{"formula": "HgAl2S4", "sg": "I-4", "case": "on the lattice of HgGa2S4", "xc": "PBEsol", "theoretical smallest direct gap [eV]": 2.168}